Computed values

## Ag2TlNaTe2 (space group P-3m1)
rSCAN results
calculated E_g: 0.65 eV

## zinc blende Si0.5Ge0.5, P = 6 GPa
PBE0-1/3 results
calculated E_g: 2.12 eV
expt.: Si0.5Ge0.5 (alloy, amorphous): optical gap 1.45 eV (film, hydrogenated a-Si,Ge:H, about 50 at.% Ge, glow discharge, Tauc plot)

## In2PdPtTi2 (space group P-6m2)
DFT-PBEsol results
calculated E_g: 0.00 eV

## Al2PdCuZr2 (space group C2/m)
hybrid DFT (HSE06) results
calculated E_g: 0.00 eV

## TiSi3O8 (space group C2/m)
mTASK results
calculated E_g: 2.99 eV

## Sn4S6TeSe (space group Cm)
HSE06+D3(BJ) results
remark: doubtful
calculated E_g: 0.23 eV

## Mn2LiIO6 (space group R3)
hybrid DFT (HSE06) results
calculated E_g: 2.35 eV

## MnCa2N2 (space group C2/m)
hybrid DFT (HSE06) results
calculated E_g: 0.76 eV

## ZnCdCa2Se4 (space group Amm2)
DFT-PBEsol results
calculated E_g: 1.46 eV

## IrMoGe (space group F-43m)
DFT-PBEsol results
calculated E_g: 0.00 eV

## Al2CuAg (space group Cmme), using the IrCuAl2 cell parameters
hybrid DFT (HSE06) results
calculated E_g: 0.00 eV

## In3Al2As2Bi3 (space group Imm2)
DFT-PBEsol results
calculated E_g: 0.00 eV